Calculated properties

When V_W in the near-interface region of amorphous HfO2 on a WSe2 monolayer (3.2 Å into the monolayer WSe2 from interface 2, at a site bonded to 6 Se) is calculated with HSE06+D3(BJ) (remark: one site in one model; the carrier is trapped on other atoms nearby; this method missed its lab check; includes rebonding), the optical (0 → -1) transition level above the monolayer WSe2 VBM is 0.52 eV, the relaxation energy after the vertical transition from charge 0 to -1 is 0.25 eV, the optical (-1 → 0) transition level above the monolayer WSe2 VBM is 0.06 eV, the relaxation energy after the vertical transition from charge -1 to 0 is 0.21 eV and the ΔQ between the relaxed geometries of charge states 0 and -1 is 6.5 amu^½ Å.